DFT results

formula & space group & method & result \\
\hline
Cd3TeSe2 & Imm2 & r2SCAN+rVV10 & bulk modulus 50 GPa \\
AuGeN & R-3m & DFT-r2SCAN & calculated density 10.76 g/cc; E_compound − E_competing phases 127 meV per atom; atomisation energy per atom 4.00 eV/atom \\
(331) Na2RbP surface & Fm-3m & DFT-r2SCAN & ionisation energy 2.2 eV \\
SnIn2MgO6 & Pna2_1 & r2SCAN+rVV10 & formation enthalpy -2.1 eV/atom \\